Compound; System; Theory; Remark; Stacking energy with respect to AbC AcB [meV per unit cell]
ZrSSe (S-Zr-Se from the bottom) on SnS2 bilayer midway between AbC AcB and AbC BaC stacking; anion positions in capital letters, lowest plane first, strained to remove the lattice mismatch; HSE06-D3(BJ) on r²SCAN+rVV10 geometries; "not checked against measurements; sensitive to the layer spacing, which this method didn't relax"; 12.17